the gas-phase reaction TeI → Te + I was studied in PBE0-D3(BJ) (remark: spin-orbit coupling is treated only roughly), where its bond dissociation enthalpy, ΔH_298 equals 189.8 kJ/mol and its entropy change of the reaction at 298 K and 1 bar equals 92 J/(mol K).
the gas-phase reaction SnF4(CO) → SnF4 + CO was studied in ωB97M-V//PBE0-D3(BJ) (remark: not checked against measurements), where its bond dissociation enthalpy, ΔH_298 equals 23.0 kJ/mol, its ΔGr at 298 K and 1 bar equals -13 kJ/mol, its ΔGr at 500 K and 1 bar equals -39 kJ/mol and its ΔGr at 700 K and 1 bar equals -65 kJ/mol.
the gas-phase reaction BCpMe2 → BCpMe + Me was studied in ωB97M(2)//PBE0-D3(BJ) (remark: not checked against measurements), where its bond dissociation enthalpy, ΔH_298 equals 406.0 kJ/mol.
the gas-phase reaction IrCl(PF3)2 → Ir(PF3)2 + Cl was studied in r2SCAN-D4//PBE0-D3(BJ) (remark: not checked against measurements), where its bond dissociation enthalpy, ΔH_298 equals 442.7 kJ/mol.
Within ωB97M-V//PBE0-D3(BJ), the gas-phase reaction TaF4(OEt) → TaF4 + OEt (remark: not checked against measurements) is found to have a bond dissociation enthalpy, ΔH_298 of 435.4 kJ/mol, a ΔGr at 298 K and 1 bar of 382 kJ/mol, a ΔGr at 500 K and 1 bar of 344 kJ/mol and a ΔGr at 700 K and 1 bar of 305 kJ/mol.
the gas-phase reaction MnCp(CO)2(PEt3) → MnCp(CO)(PEt3) + CO was studied in PBE0-D3(BJ) (remark: this method missed its lab check; the functionals disagree widely), where its bond dissociation enthalpy, ΔH_298 equals 197.2 kJ/mol and its entropy change of the reaction at 298 K and 1 bar equals 198 J/(mol K).
the gas-phase reaction SiI4 → SiI3 + I was studied in CCSD(T)//PBE0-D3(BJ), where its bond dissociation enthalpy, ΔH_298 equals 269.9 kJ/mol.
Within PBE0-D3(BJ), the gas-phase reaction NbCl2 → NbCl + Cl (remark: not checked against measurements) is found to have a bond dissociation enthalpy, ΔH_298 of 484.0 kJ/mol and an entropy change of the reaction at 298 K and 1 bar of 118 J/(mol K).